DFT-r2SCAN predicts that monoclinic CrCu4 (C2/m, monoclinic) has a lattice constant c of 10.65 Å, a density of 8.881 g/cm³, a mean distance to the nearest neighbour of 2.499 Å and a mean distance from Cr to its 12 nearest neighbours of 2.543 Å.
DFT (LDA) predicts that Y2IrGa3 (Cm) has a density of states within about 0.2 eV of the Fermi level of 0.559 states/eV per atom.
DFT-PBEsol gives trigonal CsF6HgY (P312, trigonal) (+1% uniaxial strain along [0001]) (remark: without LO-TO splitting) a highest zone-center phonon frequency of 440 cm⁻¹.
DFT-r2SCAN predicts that rhombohedral CSi7Sn2 (R3m, rhombohedral) has a volume of 20.6 Å³ per atom.
rev-vdW-DF2 predicts that cubic GaPd7 (Fm-3m, cubic) has a calculated band gap of 0.00 eV.
DFT (LDA) gives monoclinic Lu4S4SeTe (C2/m, monoclinic) (remark: doubtful: it includes the strain energy of another functional's geometry) a formation energy of -1.92 eV per atom.
DFT-PBEsol predicts that CaLiAs (I4/mmm) has a volume of 21.2 Å³ per atom.
PET-MAD-S 1.6 (machine-learned potential) predicts that rhombohedral Mg2SeTe (R-3m, rhombohedral) has a lowest optical phonon at the zone centre (negative if imaginary) of 81.24 cm⁻¹.
MACE-MPA-0 (machine-learned potential) gives Cd3Mg3S5Te (P3m1) a volume of 26.2 Å³ per atom.
HSE12s predicts that monoclinic Cd3SSe3TeZn2 (Cm, monoclinic) has a volume of 26.8 Å³ per atom.
DFT-r2SCAN predicts that triclinic Bi5O12SbW (P1, triclinic) (+3% biaxial strain in the (010) plane) (remark: doubtful: two programs disagree under PBEsol) has a longest distance from Bi to its first shell of neighbours of 3.061 Å.
DFT-HSE06 gives tetragonal AgF8LaSr2 (I4/mmm, tetragonal) a calculated smallest direct gap of 5.572 eV.
DFT-PBEsol gives trigonal AuLaP2Zn (P3m1, trigonal) a density of states within about 0.2 eV of the Fermi level of 0.061 states/eV per atom.
DFT-r2SCAN predicts that cubic F6HgRb2Zn (Fm-3m, cubic) has a mean electron effective mass of 0.46 electron masses.
PBEsol+DMFT predicts that tetragonal GaGeMn (P4/nmm, tetragonal) (+2.25% shear strain between [110] and [001]) has a largest lasting moment of a d shell in the paramagnet of 2.416 μB and a largest instantaneous moment of a d shell of 2.904 μB.
DFT-HSE06 predicts that orthorhombic Al3HfInV2 (Fmm2, orthorhombic) has a calculated band gap of 0.00 eV.